a free-standing (-201) film of 6 cation layers cut from θ (C2/m) Al2O3, indexed on a 11.8 × 2.9 × 5.6 Å cell, 2×1 cell, with 2 HF taken up on each face per 41 Å² cell
functional: r2SCAN+rVV10
remark: not checked against measurements
spacing between cation layers 1 and 2 (counted from the surface, mean of both faces): 1.837 Å
spacing between cation layers 2 and 3 (counted from the surface, mean of both faces): 2.767 Å
spacing between cation layers 3 and 4 (counted from the surface, mean of both faces): 1.763 Å

vacuum-separated Hf0.5Zr0.5O2 (211) slab containing 5 cation planes and constructed from the antipolar orthorhombic structure (space group Pbca), indices for lattice parameters 10.0, 5.2 and 5.1 Å, cation planes alternately Hf and Zr, ε_biaxial = -3%, pristine surfaces
functional: r2SCAN+rVV10
remark: not checked against measurements
spacing between cation layers 1 and 2 (counted from the face with the higher vacuum level): 3.041 Å
spacing between cation layers 2 and 3 (counted from the face with the higher vacuum level): 3.025 Å
spacing between cation layers 3 and 4 (counted from the face with the higher vacuum level): 3.033 Å
spacing between cation layers 4 and 5 (counted from the face with the higher vacuum level): 3.086 Å

vacuum-separated ZrO2 (001) slab containing 6 cation planes and constructed from the tetragonal structure (space group P42/nmc), top and bottom surfaces each with 1 NH3 added per 26 Å², Miller indices of the 3.6 × 3.6 × 5.2 Å cell
functional: r2SCAN+rVV10
remark: not checked against measurements; the film left that phase as it relaxed, and what it became depends on the search
spacing between cation layers 1 and 2 (counted from the surface, mean of both faces): 2.692 Å
spacing between cation layers 2 and 3 (counted from the surface, mean of both faces): 2.690 Å
spacing between cation layers 3 and 4 (counted from the surface, mean of both faces): 2.685 Å

a free-standing (100) film of 6 cation layers cut from rutile (P42/mnm) TiO2, 2×2 cell, with 1 × (3 O replaced by 2 N) on each face per 54 Å² cell
functional: r2SCAN+rVV10
remark: not checked against measurements
spacing between cation layers 1 and 2 (counted from the face with the higher vacuum level): 2.297 Å
spacing between cation layers 2 and 3 (counted from the face with the higher vacuum level): 2.338 Å
spacing between cation layers 3 and 4 (counted from the face with the higher vacuum level): 2.292 Å
spacing between cation layers 4 and 5 (counted from the face with the higher vacuum level): 2.331 Å
spacing between cation layers 5 and 6 (counted from the face with the higher vacuum level): 2.295 Å